Computed values

[RPBE at r2SCAN's lattice] zinc-blende GaAs [F-43m], S on As's site next to Zn on Ga's site, charge 0, C3v symmetry, atom: the defect's S, with 3 Ga and 1 Zn as neighbours: single-atom (Einstein) wavenumber (stiffest axis, with all other atoms held, 64-site cell, one k-point) = 250 cm-1
[r2SCAN] alpha-aluminium oxide, Y atom occupying an Al lattice site next to a C atom occupying an O lattice site, charge +3, C1 symmetry, atom: the defect's C, with 2 O, 2 Al and 1 Y as neighbours: single-atom (Einstein) wavenumber (stiffest axis, with all other atoms held) = 962 cm-1, single-atom (Einstein) wavenumber (middle axis, with all other atoms held) = 790 cm-1, single-atom (Einstein) wavenumber (softest axis, with all other atoms held) = 530 cm-1